Simulation summary

With DFT (LDA), we obtain for NbSi in Cmmm, #65 a V/N of 15 Å³/atom.